First-principles data

According to PET-OMAD-S (machine-learned potential), zincblende MgTe (remark: without LO-TO splitting) has an ω_max(Γ) of 236 1/cm. Measurements on MgTe (phase not stated) find a zone-centre TO phonon of 235 cm⁻¹ (300 K, Raman spectroscopy).